A fluorine substitutional on oxygen (F_O) (next to 1 Nb) in orthorhombic Li2TaNbO6 [No. 25] (1 of 18 replaced) was studied in PBEsol (remark: doubtful), where its total spin magnetic moment of the cell equals 0.111 μB and its max. atomic spin moment m_s equals 0.030 μB.
Within LDA, a (001) slab of CrB-type strontium monogermanide (14.5 Å slab) (remark: doubtful) is found to have a work function Φ of 3.06 eV.